With r²SCAN with HSE06 band edges, we obtain for C_N in gallium aluminum nitride (GaAl7N8) in Cm (ordered alloy structure, 2a position with a local environment of 3 Al and 1 Ga, site–neighbour distances averaging 1.91 Å) (remark: a charge may not be stable; an unsure finite-size correction; may be too deep; the host's gap may be too narrow; this method missed its lab check) a (3+/2+) level relative to the valence band maximum of 0.02 eV and a (3+/2+) level's depth below the conduction band minimum of 5.21 eV. Calculations on the Zr_Hf-Sc_Hf associate in monoclinic HfO2 (charge 0, spin 1/2, about C1 symmetry, nucleus: Sc with 7 O at 2.06 to 2.33 Å, part of the defect, 2.19 Å from the atom with the most spin) with PBEsol on HSE06 geometries (remark: transition-metal guests' couplings missed their lab check) yield an a_iso(⁴⁵Sc) of -7.98 MHz and an anisotropic hyperfine constant b of ⁴⁵Sc (A∥ = a + 2b) of -0.24 MHz. With HSE06, we obtain for an O atom (bonded to 2 Si at 1.62 to 1.66 Å with an angle of 118°; bonded to the added Si; 1.6 Å into the amorphous SiO2 from the interface) at Si on C's site (charge +1; spin moment 1 μB; 0.3 Å into the amorphous SiO2 from the interface) in a stack of SiO2 on (1-100) 4H-SiC (remark: one small model of the interface) a q_O (IAO, ground state) of -0.86 e. With PBEsol, we obtain for B (interstitial) at the commensurate heterointerface of B20-type CoSi(001) and Ru(0001) (Γ = 1/0.96 atoms/nm², 5:15 interface supercell, twisted by 11.6°, Ru lattice strained 2.5% and -1.4%) (remark: the same calculation in r2SCAN missed its lab check; an idealized interface, with no sites tried inside the Ru; the interface was relaxed in a higher electronic state; the conductor would break within itself first) a Δ(2γ_int) per solute atom in the Rice-Wang model, solute on the CoSi fracture surface (negative = embrittling) of 0.85 eV. With r2SCAN, we obtain for Co migration by the vacancy mechanism in MoSi2 in I4/mmm (on Mo's site, paired with a vacancy of Mo) a QTAIM (Bader) net atomic charge of Co at the saddle point of -0.31 e, a μ(Co) at the transition state of 0 μB, a V_rel (saddle point) of 1.6 Å3, a shortest Co–Si separation in the transition-state geometry of 2.42 Å and a shortest Co–Mo separation in the transition-state geometry of 2.98 Å. Calculations on a neutral Bi atom on Si's site in clean Si(001)-2×1, with its top two layers of Ge (2.36 nm² cell) with rev-vdW-DF2//r²SCAN+rVV10 (remark: r2SCAN+rVV10 missed its lab check; includes a rearrangement of the surface; may include the trapping of the dopant's carrier; the reference's carrier lies at the surface, so it depends on that one's depth) yield a ΔE_seg (L9 → L3, sub-dimer-row site), <0 favourable of -0.61 eV. With LDA, we obtain for HfO2 in the tetragonal P42/nmc structure with Ho replacing 6.25% of the cations, charge-balanced by vacancies on 1.56% of the O sites (no applied stress, one SQS realization with cell contents Hf30Ho2O63) (remark: the same calculation in r2SCAN+rVV10 missed its lab check; linear only in small fields; functionals disagree widely) a direction-averaged clamped-strain static permittivity of 42.3, a lowest principal static κ at fixed strain of 21.6, an intermediate principal component of the static permittivity tensor (clamped) of 49.1 and a largest principal static dielectric constant at fixed strain of 56.1. Calculations on an O atom (bonded to 1 In and 2 Ga; 2.96 Å from the defect) at interstitial H (charge -1; as a hydroxyl; nearest metals Ga at 2.4 Å, Ga at 2.8 Å, Zn at 2.8 Å, In at 2.9 Å and In at 3.1 Å) in a-InGaZnO (In:Ga:Zn = 2:3:1) with LAK on r²SCAN geometries (remark: such values missed their lab check; a learned potential made the glass; it may ionize in a larger cell; metals trap two of the electrons, and in HSE06 such forms are almost never as stable as charge +1; includes a lasting rearrangement of the glass) yield an electric quadrupole coupling constant C_Q of the O-17 nucleus of 5.66 MHz. With DD-PBE0 on HSE06 geometries, we obtain for Mn_Si in zinc-blende SiGe (an ordered alloy, charge +1, spin 1, about Td symmetry, nucleus: Ge with 3 Si at 2.39 Å and 1 Mn at 2.51 Å, 2.51 Å from the atom with the most spin, mean of 4 alike) (remark: may be spin-contaminated) a spin density integrated over the atom's Voronoi cell of -0.158 electrons. With PBEsol, we obtain for the band of the Si-O stretch of OH bonded to Si (mixed with the motion of the slab's own bonds; bend of OH bonded to Si; the higher in wavenumber of 2 such; 3 modes per cell) at the reacting site before the step O-SiMe3* + [AlMe2(OiPr)]2 → O-Al2Me3(OiPr)2* + SiMe4 (earlier: SiMe3(NMe2) binds at O-H and loses NMe2 as HNMe2) on OH-terminated α-cristobalite SiO2(101) with 4.9 single Si-OH groups per nm² (1.6 nm² surface cell) (remark: not checked against measurements; rough, from few k-points) an in-plane IR intensity per cell (x + y) of 300 km/mol. With LAK on r²SCAN geometries, we obtain for Mg-substituted GaSb (F-43m, Ga-site dopant fraction 6.25%, dopant concentration 1.1×10²¹ cm⁻³) (periodic impurity array (q = 0), undoped r2SCAN+rVV10 latt. params., w/o SOC) (remark: not checked against measurements) a number of valence-band holes per acceptor of 1. Calculations on P_i in Au-Al compound AuAl2 in Fm-3m (P_Au plus the kicked-out Au atom, p_PH3 = p_H2 = 1 bar, competing compounds not considered) with PBEsol on rescaled r²SCAN geometries (remark: not checked against measurements; the lowest interstitial has a host atom off its site, which may take a high barrier to reach; in the undisturbed crystal it would dissolve less, bind to vacancies more strongly and perhaps move faster) yield a log10 of the phosphorus solubility (atoms per host atom) at 100 °C of -17.6, a log10 of the phosphorus solubility (atoms per host atom) at 400 °C of -9.0 and a log10 of the phosphorus solubility (atoms per host atom) at 800 °C of -4.9. With r2SCAN, we obtain for an O atom (bonded to 3 In; 3.53 Å from the defect) at interstitial H (charge -1; as a hydroxyl; nearest metals In at 2.4 Å, In at 2.7 Å, In at 2.7 Å, In at 3.3 Å and In at 3.4 Å) in a-InZnO (In:Zn = 2:1) (remark: such values missed their lab check; a learned potential made the glass; it may ionize in a larger cell; metals trap two of the electrons, and in HSE06 such forms are almost never as stable as charge +1) an electric quadrupole coupling constant C_Q of the O-17 nucleus of 4.12 MHz and a quadrupole asymmetry parameter η of 0.47. With ωB97X-D3(BJ), we obtain for the product complex of the gas-phase abstraction YCl3 + SiCl3 → YCl2 + SiCl4 (doublet) an Y–Cl distance (bond broken in the reaction) of 5.17 Å, a Mayer bond order (MBO) of the Y–Cl bond cleaved during the reaction of 0.00, a silicon–chlorine distance for the bond that the reaction forms of 2.06 Å and a Mayer bond order of the new Si–Cl bond made by the reaction of 1.24. Calculations on a threefold-coordinated Ga with a dangling bond, bonded to two As and one O, near the interface of Al2O3 on the cation-terminated In0.5Ga0.5As(001) surface (0.5 Å into the In0.5Ga0.5As from interface 2, the lower cation-terminated (001) face of In0.5Ga0.5As against Al2O3, total charge 0, reaction: Ga-H + NH3 → Ga-NH2 + H2) with RPBE (remark: one path at one site in one model; not checked against measurements) yield a ΔEIS relative to a lone neutral passivated DB and NH3 gas of 0.53 eV, a transition state (TS) energy with the non-interacting neutral passivated defect and NH3 gas molecule as the reference of 1.82 eV and a relative energy of the final state (zero = neutral passivated site alone + NH3 gas) of 0.62 eV. Calculations on the gas-phase dissociative ionization e⁻ + GaMe2(OAc) → GaMe(OAc) + CH3⁺ + 2 e⁻ with CCSD(T)//ωB97X-D3(BJ) (remark: not checked against measurements) yield a thermodynamic energy threshold E_thr at 0 K of 13.19 eV.